First-principles data

Compound, Space group, Case, Method, Remark, Mean electron effective mass [m_e]
monoclinic La3 Nb2 O14 Y3, "Pm, No. 6", -, DFT (PBEsol), doubtful, 1.51
NaAgCl2, P4/mmm, -, DFT (PBEsol), -, 0.29
tetragonal Al4 Ga1 P5, "I-4, No. 82", -, PBE+D3(BJ), doubtful, 0.34
rhombohedral Al3 As3 Ga1 Sb1, "R3m, No. 160", -, DFT (PBE), -, 0.08
Ge2SnN4, P21/m, -, DFT (PBE), -, 0.17
triclinic Ge1 O8 Si2 Sn1, "P-1, No. 2", -, DFT (PBEsol), -, 0.31
monoclinic Bi2 Sb2 Se3 Te3, "Cm, No. 8", "ultrathin sheet, 1L", PBE+D3(BJ), doubtful, 0.11
rhombohedral Al3 As3 In2 P2, "R3m, No. 160", -, PBE+D3(BJ), -, 0.36